First-principles data

[r2SCAN+rVV10] ordered FrI0.4Cl0.6 (C2/m): electric field gradient (EFG) Vzz at iodine nuclei = -0.55 ×10²¹ V/m², asymmetry parameter η of the I EFG tensor = 0.79, absolute value of the nuclear quadrupole coupling constant of iodine = 9.17 MHz, position of the highest-frequency peak in the iodine NQR spectrum = 2.51 MHz
[r²SCAN] intermetallic HfTiZnIn (P4mm): electric field gradient (EFG) Vzz at indium nuclei = -12.5 ×10²¹ V/m², asymmetry parameter η of the In EFG tensor = 0.00, absolute value of the nuclear quadrupole coupling constant of indium = 234 MHz, position of the highest-frequency peak in the indium NQR spectrum = 39.0 MHz
[r²SCAN] intermetallic La4NiPt2 (C2/m): electric field gradient (EFG) Vzz at nickel nuclei = -8.57 ×10²¹ V/m², asymmetry parameter η of the Ni EFG tensor = 0.62, absolute value of the nuclear quadrupole coupling constant of nickel = 33.6 MHz, position of the highest-frequency peak in the nickel NQR spectrum = 17.8 MHz
[r²SCAN] InZr5S8 (Cm): electric field gradient (EFG) Vzz at indium nuclei = -2.24 ×10²¹ V/m², asymmetry parameter η of the In EFG tensor = 0.98, absolute value of the nuclear quadrupole coupling constant of indium = 41.8 MHz, position of the highest-frequency peak in the indium NQR spectrum = 6.39 MHz
[r²SCAN] MnCoRh2 (P4/mmm): electric field gradient (EFG) Vzz at manganese nuclei = 0.23 ×10²¹ V/m², asymmetry parameter η of the Mn EFG tensor = 0.00, absolute value of the nuclear quadrupole coupling constant of manganese = 1.82 MHz, position of the highest-frequency peak in the manganese NQR spectrum = 0.545 MHz, electric field gradient (EFG) Vzz at cobalt nuclei = 1.44 ×10²¹ V/m², asymmetry parameter η of the Co EFG tensor = 0.00
[r²SCAN] intermetallic Pd4CuAu (P4/mmm): electric field gradient (EFG) Vzz at copper nuclei = -0.28 ×10²¹ V/m², asymmetry parameter η of the Cu EFG tensor = 0.00, absolute value of the nuclear quadrupole coupling constant of copper = 1.51 MHz, position of the highest-frequency peak in the copper NQR spectrum = 0.755 MHz
[r²SCAN] BiSc4N2S (P-6m2): electric field gradient (EFG) Vzz at bismuth nuclei = -68.3 ×10²¹ V/m², asymmetry parameter η of the Bi EFG tensor = 0.00, absolute value of the nuclear quadrupole coupling constant of bismuth = 697 MHz, position of the highest-frequency peak in the bismuth NQR spectrum = 116 MHz, electric field gradient (EFG) Vzz at nitrogen nuclei = 0.09 ×10²¹ V/m², asymmetry parameter η of the N EFG tensor = 0.00
[r2SCAN+U] MnRhTaO6 (P42nm): electric field gradient (EFG) Vzz at manganese nuclei = -1.92 ×10²¹ V/m², asymmetry parameter η of the Mn EFG tensor = 0.65, absolute value of the nuclear quadrupole coupling constant of manganese = 15.3 MHz, position of the highest-frequency peak in the manganese NQR spectrum = 4.29 MHz, electric field gradient (EFG) Vzz at rhodium nuclei = 4.89 ×10²¹ V/m², asymmetry parameter η of the Rh EFG tensor = 0.53
[r²SCAN] intermetallic La2Cu5Zn12 (R-3m): electric field gradient (EFG) Vzz at lanthanum nuclei = -0.44 ×10²¹ V/m², asymmetry parameter η of the La EFG tensor = 0.00, absolute value of the nuclear quadrupole coupling constant of lanthanum = 2.22 MHz, position of the highest-frequency peak in the lanthanum NQR spectrum = 0.475 MHz
[r2SCAN+rVV10] cesium gold plutonium selenide (CsAuPuSe3) (Cmcm): electric field gradient (EFG) Vzz at cesium nuclei = 6.04 ×10²¹ V/m², asymmetry parameter η of the Cs EFG tensor = 0.50, absolute value of the nuclear quadrupole coupling constant of cesium = 0.501 MHz, position of the highest-frequency peak in the cesium NQR spectrum = 0.105 MHz
[r2SCAN+rVV10] BiClF8 (P-1): electric field gradient (EFG) Vzz at chlorine nuclei = -76.9 ×10²¹ V/m², asymmetry parameter η of the Cl EFG tensor = 0.21, absolute value of the nuclear quadrupole coupling constant of chlorine = 152 MHz, position of the highest-frequency peak in the chlorine NQR spectrum = 76.6 MHz
[r²SCAN] intermetallic Sc5HfAl6 (Immm): electric field gradient (EFG) Vzz at hafnium nuclei = -1.04 ×10²¹ V/m², asymmetry parameter η of the Hf EFG tensor = 0.26, absolute value of the nuclear quadrupole coupling constant of hafnium = 84.6 MHz, position of the highest-frequency peak in the hafnium NQR spectrum = 18.0 MHz
[r²SCAN] intermetallic Sr2Rh3ZnSn4 (P-4m2): electric field gradient (EFG) Vzz at strontium nuclei = 2.64 ×10²¹ V/m², asymmetry parameter η of the Sr EFG tensor = 0.57, absolute value of the nuclear quadrupole coupling constant of strontium = 19.5 MHz, position of the highest-frequency peak in the strontium NQR spectrum = 3.16 MHz, electric field gradient (EFG) Vzz at zinc nuclei = 0.55 ×10²¹ V/m², asymmetry parameter η of the Zn EFG tensor = 0.00
[r2SCAN+rVV10] Cs2Au2UTe4 (C2/m): electric field gradient (EFG) Vzz at cesium nuclei = 4.55 ×10²¹ V/m², asymmetry parameter η of the Cs EFG tensor = 0.41, absolute value of the nuclear quadrupole coupling constant of cesium = 0.377 MHz, position of the highest-frequency peak in the cesium NQR spectrum = 0.079 MHz
[r²SCAN] Y4MgZn2Ga (R-3m): electric field gradient (EFG) Vzz at magnesium nuclei = -0.34 ×10²¹ V/m², asymmetry parameter η of the Mg EFG tensor = 0.00, absolute value of the nuclear quadrupole coupling constant of magnesium = 1.62 MHz, position of the highest-frequency peak in the magnesium NQR spectrum = 0.487 MHz, electric field gradient (EFG) Vzz at zinc nuclei = 1.14 ×10²¹ V/m², asymmetry parameter η of the Zn EFG tensor = 0.00
[r²SCAN] rubidium calcium fluoride (Rb4CaF6) (R-3c): electric field gradient (EFG) Vzz at calcium nuclei = 0.057 ×10²¹ V/m², asymmetry parameter η of the Ca EFG tensor = 0.00, absolute value of the nuclear quadrupole coupling constant of calcium = 0.056 MHz, position of the highest-frequency peak in the calcium NQR spectrum = 0.012 MHz, electric field gradient (EFG) Vzz at fluorine nuclei = -0.66 ×10²¹ V/m², asymmetry parameter η of the F EFG tensor = 0.46
[r²SCAN] intermetallic MnCo5Ga4 (P4/mmm): electric field gradient (EFG) Vzz at manganese nuclei = 1.73 ×10²¹ V/m², asymmetry parameter η of the Mn EFG tensor = 0.00, absolute value of the nuclear quadrupole coupling constant of manganese = 13.8 MHz, position of the highest-frequency peak in the manganese NQR spectrum = 4.15 MHz
[r2SCAN+rVV10] cesium silver palladium chloride (Cs3Ag2PdCl9) (P-3m1): electric field gradient (EFG) Vzz at silver nuclei = 0.72 ×10²¹ V/m², asymmetry parameter η of the Ag EFG tensor = 0.00
[r²SCAN] ordered Cs0.5Rb0.5BF4 (R-3m): electric field gradient (EFG) Vzz at cesium nuclei = 4.53 ×10²¹ V/m², asymmetry parameter η of the Cs EFG tensor = 0.00, absolute value of the nuclear quadrupole coupling constant of cesium = 0.376 MHz, position of the highest-frequency peak in the cesium NQR spectrum = 0.080 MHz, electric field gradient (EFG) Vzz at rubidium nuclei = -3.70 ×10²¹ V/m², asymmetry parameter η of the Rb EFG tensor = 0.00
[r²SCAN] intermetallic Sc2IrPdAl4 (Amm2): electric field gradient (EFG) Vzz at palladium nuclei = 3.83 ×10²¹ V/m², asymmetry parameter η of the Pd EFG tensor = 0.63, absolute value of the nuclear quadrupole coupling constant of palladium = 61.1 MHz, position of the highest-frequency peak in the palladium NQR spectrum = 17.2 MHz
[r²SCAN] scandium gold silicide (ScAuSi) (P-62m): electric field gradient (EFG) Vzz at scandium nuclei = -0.46 ×10²¹ V/m², asymmetry parameter η of the Sc EFG tensor = 0.29, absolute value of the nuclear quadrupole coupling constant of scandium = 2.44 MHz, position of the highest-frequency peak in the scandium NQR spectrum = 0.517 MHz
[r2SCAN+rVV10] SrInAs (P3m1): electric field gradient (EFG) Vzz at strontium nuclei = 1.97 ×10²¹ V/m², asymmetry parameter η of the Sr EFG tensor = 0.00, absolute value of the nuclear quadrupole coupling constant of strontium = 14.5 MHz, position of the highest-frequency peak in the strontium NQR spectrum = 2.42 MHz, electric field gradient (EFG) Vzz at indium nuclei = -11.9 ×10²¹ V/m², asymmetry parameter η of the In EFG tensor = 0.00
[r²SCAN] AgTi2(AsO4)3 (R-3c): electric field gradient (EFG) Vzz at silver nuclei = -5.33 ×10²¹ V/m², asymmetry parameter η of the Ag EFG tensor = 0.00, electric field gradient (EFG) Vzz at titanium nuclei = 0.27 ×10²¹ V/m², asymmetry parameter η of the Ti EFG tensor = 0.00, absolute value of the nuclear quadrupole coupling constant of titanium = 1.60 MHz, position of the highest-frequency peak in the titanium NQR spectrum = 0.342 MHz
[r²SCAN] lanthanum palladium platinum phosphide (La2PdPt3P4) (P-4m2): electric field gradient (EFG) Vzz at lanthanum nuclei = -3.20 ×10²¹ V/m², asymmetry parameter η of the La EFG tensor = 0.45, absolute value of the nuclear quadrupole coupling constant of lanthanum = 16.0 MHz, position of the highest-frequency peak in the lanthanum NQR spectrum = 3.35 MHz